DFT results

At the DFT-HSE06 level, a fluorine–fluorine defect pair (FO–FO) in monoclinic HfO₂ (No. 14) (charge -1, spin 1/2, on the O site with 3 Hf at a mean 2.08 Å and the O site with 3 Hf at a mean 2.08 Å, about C1 symmetry, nucleus: Hf with 6 O at 2.03 to 2.39 Å and 1 F at 2.33 Å, 3.56 Å from the atom with the most spin) (remark: hardly checked against measurements for such a metal; the orbital term is left out, and may be large; the isotropic part lacks core polarization) shows an isotropic ¹⁷⁷Hf hyperfine coupling a of -34.6 MHz and an axial ¹⁷⁷Hf hyperfine coupling b (A∥ = a + 2b) of -1.37 MHz.